DFT results

Compound  Theory  Stretched Mo-C bond length in the TS geometry (bond breaking) [angstrom]  Magnitude of the imaginary frequency at the transition state in the rigid-slab approximation [1/cm]  net Bader charge on the adsorbate in the activated complex [e]  ZPVE correction to the forward barrier height [eV]
the reaction Mo(CH2CHCH2)(CO)2* → Mo(CH2CHCH2)(CO)* + CO* on Mo(110)  rev-vdW-DF2  3.24  53  -1.96  0.00